amorphous InGaZnO4 with a low mass density of 4.75 g cm⁻³, O atom (bonded to 1 In, 1 Ga and 1 Zn at 1.81 to 2.03 Å), defect-free, quenched sample 1 by LAK on r²SCAN geometries (remark: such values missed their lab check; a learned potential made the glass) -> ¹⁷O C_Q 3.35 MHz
LuPtGa (Pnma), r2SCAN structure, axes b < a < c by r²SCAN -> resistivity–mean free path product for transport along a, constant-λ approximation 10.9 ×10⁻¹⁶ Ω m², b-axis ρ₀λ figure of merit in the constant-mean-free-path approximation 13.5 ×10⁻¹⁶ Ω m², product of bulk resistivity and electron mean free path for current along c, with constant mean free path 22.4 ×10⁻¹⁶ Ω m², resistivity scaling figure of merit ρλ (constant-λ approximation, from orientation-averaged σ) 14.3 ×10⁻¹⁶ Ω m²
the gas-phase reaction HfI4 + cyclo[CH2SiH2CH2SiH2] → Hf(CH2SiH2CH2SiH2I)I3, second reactant: a molecular model of a carbosilane ring of two Si; surface modeled: a low-k organosilicate by ωB97X-D3(BJ) (remark: another of the model's groups binds in the highest saddle, which may lie too low) -> activation entropy at 298 K and 1 bar relative to the separated reactants on the singlet surface -181.0 J/(mol K), change in zero-point energy on going from the free reactants to the singlet transition state 5.9 kJ/mol
the aqueous cleavage of the Si-Si bond of SiH(OH)-SiH2 in the ring SiH(OH)(SiH2)4 (a cluster model of amorphous silicon) by water, 3 further explicit waters, in pure water, direct path with no adduct by ωB97M-V/SMD//B3LYP-D4 (remark: this method missed its lab check) -> E_elec(RC) rel. to isolated reactants -37.9 kJ/mol, electronic energy of the first transition state relative to the separated reactants (Si-O forms, Si-Si breaks and H transfer) 34.1 kJ/mol, electronic energy of the reaction intermediate (bond broken, new group bound to the centre) relative to the isolated reactants 11.9 kJ/mol, electronic energy of the second transition state (2 hydrogen transfers) with respect to the isolated reactants 34.2 kJ/mol, electronic energy of the product complex relative to the isolated reactants -134.8 kJ/mol